Compound	Space group	System	Functional	Work function [eV]
SrNi5P3	Cmcm	(001) surface, no spin	r²SCAN	2.70
tetragonal Ti2Mn4AlSi (112) surface	P4/mmm, no. 123	-	r²SCAN	4.21
hexagonal Mn3Al (20-21) surface	P63/mmc, no. 194	-	r²SCAN	4.34
trigonal Cr2Se3 (chromium(III) selenide)	P-31c, no. 163	(2-1-12) surface	r²SCAN	5.28
orthorhombic WMn2B4 (112) surface	Immm, no. 71	-	r²SCAN	4.75
Fe2CoPt	P4/mmm	(102) surface	r²SCAN	4.50
monoclinic RuGe2 (10-1) surface	C2/m, no. 12	-	r²SCAN	4.59
orthorhombic Nb2V4InSn (010) surface	Pmmn, no. 59	-	r²SCAN	3.96
cubic Ti2VMn (311) surface	Fm-3m, no. 225	-	r²SCAN	3.52
Rh2RuO6	P42/mnm	(103) surface	r²SCAN	5.60
orthorhombic YFeGeSi (061) surface	Cmcm, no. 63	-	r²SCAN	4.00
orthorhombic V2P (divanadium phosphide)	Pnma, no. 62	(112) surface	r²SCAN	4.23
KNaHgSn	P21/m	(10-2) surface	r2SCAN+rVV10	3.17
TlSn2Sb	Pmmn	(001) surface	r2SCAN+rVV10	4.17
monoclinic BiAuSe2 (010) surface	C2/m, no. 12	-	r2SCAN+rVV10	5.00
tetragonal Hf2Si (dihafnium silicide)	I4/mcm, no. 140	(111) surface	r²SCAN	3.83